PBEsol gives La<sub>2</sub>BaO<sub>3</sub> (P-3m1) a volume of 18 Å³/atom.
r2SCAN gives Cu2GaAlSe3S (P1) an electron effective mass of 0.15 m_e.
PET-OMat-S+D3(BJ) (machine-learned potential) predicts that GaInLi<sub>2</sub>O<sub>4</sub> (I-4) (at 3 GPa) has a volume of 11 Å³/atom.
Experimentally, CdO (cubic, Fm-3m) has a density of 8150 kg/m³, or 8.15 g/cm³ (298 K). r2SCAN predicts that CdO (R3m) has a density of 6.546 g/cm³, a mean distance to the nearest neighbour of 2.192 Å, a lattice constant a of 3.628 Å, a lattice constant c of 42.86 Å and a mean distance from the Cd site to its 4 nearest neighbours of 2.197 Å.
PBEsol gives TiCaB<sub>4</sub> (P6/mmm) a formation energy of -0.6 eV/atom.
LDA gives ordered Sn<sub>0.375</sub>Ge<sub>0.375</sub>Si<sub>0.25</sub> (R3m) a density of states within about 0.2 eV of the Fermi level of 0.160 states/eV per atom.
r2SCAN predicts that TlIn<sub>2</sub>RbSe<sub>4</sub> (P-6m2) (remark: without LO-TO splitting) has a highest zone-center phonon of 206 cm-1.
HSE06 gives Cu<sub>3</sub>Ni<sub>2</sub>Ag (P6/mmm) a volume of 13 Å³/atom.